DFT results

Compound & Symmetry & Case & Functional & Remark & Result \\
\hline
bixbyite In2O3 & Ia-3 & interstitial F next to interstitial F, charge -1, spin 1/2, about C1 symmetry, nucleus: In with 1 F at 2.16 Å and 6 O at 2.16 to 2.26 Å, 2.16 Å from the atom with the most spin & DD-PBE0 on HSE06 geometries & - & ¹¹⁵In nuclear quadrupole coupling constant -108 MHz; net unpaired spin inside the atomic Voronoi polyhedron -0.005 electrons \\
the transition state of the gas-phase ligand exchange MoH2Cp2 + Al(CH3)3 → MoH(CH3)Cp2 + AlH(CH3)2 & - & singlet path & ωB97X-D3(BJ) & - & forming Al–H bond length 1.63 angstrom; BO_Mayer(Al–H) of the forming bond 0.68 \\
hydroxylated m-ZrO2(-111), bridging OH coverage 4.5 nm⁻² & - & reaction O-H* + Ru(EtCp)2 → O-Ru(EtCp)* + EtCpH (Ru(EtCp)2 = bis(ethylcyclopentadienyl)ruthenium) at a full inhibitor layer of trimethoxy(propyl)silane (bound by Si(nPr)(OMe)3 + H* → SiC5H13O2* + CH4O; 2.3 per nm²), cell footprint 1.33 nm², gas pressure set to 10 Pa & transition-state theory on HSE06-D3(BJ)//r²SCAN+rVV10 & not checked against measurements; from a constrained structure, not a true saddle; the final products' energy is unknown; with estimated vibrations & log10 of the net rate per site in s⁻¹ at 150 °C, for this reaction in the absence of competing ones -50.4; log10 of the net rate per site in s⁻¹ at 250 °C, for this reaction in the absence of competing ones -41.1; log10 of the net rate per site in s⁻¹ at 350 °C, for this reaction in the absence of competing ones -34.8 \\
electron attachment to an isolated FeO(OH) molecule with dissociation into neutral FeO and the OH⁻ anion & - & - & r²SCAN-D4//ωB97X-D3(BJ) & not checked against measurements; a ground state's spin is unsure & thermodynamic energy threshold E_thr at 0 K 2.18 eV \\
formation of CH3* and adsorbed atomic carbon from CH3C* on silicon-terminated IrSi(011) in the b < a < c cell setting & - & - & optB88-vdW//rev-vdW-DF2 & not checked against measurements & reaction energy relative to isolated adsorbed species, without coadsorbate interactions 0.60 eV \\
pristine (0001) facet of β-phase Si3N4 & - & C atom (bonded to 3 H and C) of intact adsorbed acetic acid, adsorbed at an areal density of 0.67/nm² & HSE06 ΔSCF on r²SCAN+rVV10 geometries & not checked against measurements; the surface is metastable, as it has a lower form; at best metastable, as a reacted form is lower & C 1s CLS vs. the C site with 3 H and one C as bonded neighbors in gas-phase AcOH -1.18 eV \\
alpha-quartz silica & P3_221, No. 154 & vacancy-tin pair (Va_O–Sn_Si), spin state with total moment 1 μB for defect charge -1 and 0 μB for defect charge -2 & hybrid DFT (HSE06) & the same atoms are lower as another defect; such values missed their lab check & full width at half maximum of the emission band at 0 K for hole capture at charge -2 0.58 eV \\
a-InGaO (In:Ga = 1:1) & - & O atom (bonded to 2 In and 1 Ga; 2.91 Å from the defect) at an O vacancy holding one H (charge +1; as H on metal; the missing O was bonded to 3 In and 1 Ga; nearest metals Ga at 1.9 Å, In at 2.2 Å, In at 2.5 Å, In at 2.8 Å and In at 3.2 Å) & LAK on r²SCAN geometries & such values missed their lab check; a learned potential made the glass & ¹⁷O quadrupole coupling constant (C_Q) 4.99 MHz \\
gaseous AlFI & - & name: fluoroiodoaluminium & ωB97M-V//ωB97X-D3(BJ) & - & contribution of aluminum 3s atomic orbitals to the molecular orbital that loses an electron on vertical ionization 45 %; contribution of iodine 5p atomic orbitals to the molecular orbital that loses an electron on vertical ionization 24 %; contribution of aluminum 3p atomic orbitals to the molecular orbital that loses an electron on vertical ionization 19 %; contribution of fluorine 2p atomic orbitals to the molecular orbital that loses an electron on vertical ionization 5 %; portion of the vertically ionised orbital falling outside the shells occupied in the free atoms 6 %; r.m.s. radius of the orbital that loses an electron on vertical ionisation 2.0 angstrom \\
aluminum–germanium co-doped tetragonal ZrO2 (P42/nmc), on 12.5% and 6.25% of cation sites respectively, with 3.12% of O sites vacant as compensation & - & relaxed lattice parameters and positions (zero stress), one Zr26Al4Ge2O62 SQS, no configurational averaging & r²SCAN+rVV10 & this method missed its lab check; the tetragonal cell is distorted, and is tetragonal only on average & direction-averaged clamped-strain static permittivity 25.0; smallest eigenvalue of the static ε_r tensor at zero strain change 19.8; intermediate principal clamped static permittivity ε^S 24.9; largest principal static dielectric constant at fixed strain 30.2 \\
a-InGaO (In:Ga = 1:5) & - & O atom (bonded to 3 Ga; 3.17 Å from the defect) at an O vacancy (charge 0; the missing O was bonded to 3 Ga; nearest metals Ga at 1.5 Å, Ga at 1.8 Å, Ga at 2.1 Å, Ga at 3.2 Å and Ga at 3.5 Å) & DFT (r2SCAN) & not checked against measurements; a learned potential made the glass; with the core hole its sign may differ & O 1s binding energy shift in the initial-state approximation, relative to the O mean in the pristine film -0.06 eV; initial-state chemical shift of the O 1s XPS binding energy from the same atom's defect-free value -0.05 eV \\
wurtzite AlN & P63mc & B on Al's site, in its lowest form at each charge & DFT (r2SCAN) & not checked against measurements & E(+1/0) - E_VBM 0.07 eV; pressure coefficient of the (+1/0) transition level relative to the valence band maximum -34 meV/GPa; pressure coefficient of E_C − ε(+1/0) 76 meV/GPa \\
phosphosilicate glass (P/Si molar ratio 0.125, simulated as Si32P4O74) & - & reaction Si-O + HF → Si-F + H-O of one molecule with one Si-O bond, averaged over 3 representative bonds & PBE0-D3(BJ) on r²SCAN+rVV10 geometries & the same calculation in r2SCAN+rVV10 missed its lab check on reaction energies; the glass is a bond-switching model & E(product) − E(empty glass) − E(free molecule) 0.15 eV \\
Mo(110), with half a layer of O in threefold hollows (2×1) & - & surface Mo atom (bonded to H, O and 10 Mo; 1.2 Å below the adsorbate-free surface's top heavy atom) beside reacted imidazole (split into C3H3N2 (on Mo) and H (on Mo)), coverage 0.89 per nm² & RPBE ΔSCF on r²SCAN+rVV10 geometries & its lab check passed, but had no case like this; other products may be lower & E_B(Mo 3d5/2) (E_F = 0, calibrated to one experimental line) 228.02 eV; Mo 3d5/2 CLS relative to the substrate component 0.12 eV \\
a-InGaO (In:Ga = 1:2) & - & O atom (bonded to 3 Ga; 2.51 Å from the defect) at interstitial H (charge +1; as a hydroxyl; nearest metals Ga at 2.4 Å, In at 2.5 Å, Ga at 2.6 Å, In at 2.7 Å and Ga at 2.8 Å) & DFT (r2SCAN) & not checked against measurements; a learned potential made the glass; without the cell's charged background, about 0.2 eV higher per unit of positive charge; with the core hole its sign may differ & O 1s binding energy shift in the initial-state approximation, relative to the O mean in the pristine film -0.24 eV; initial-state chemical shift of the O 1s XPS binding energy from the same atom's defect-free value 0.16 eV \\
H-terminated Si(100)-(2×1) (one H per dimer atom) & - & O atom (in C2H4O2; bonded to C, and to Si of the surface) of reacted acetic acid (inserted into a surface Si-Si bond), adsorbed at an areal density of 0.85/nm² & r²SCAN on r²SCAN+rVV10 geometries & other products may be lower & O Bader charge (ground state) -1.41 e; Bader charge of O with the core hole (hole charge included) -0.82 e; gain in QTAIM electron population of the adsorbate due to the core hole (exaggerates the charge transfer) 0.30 \\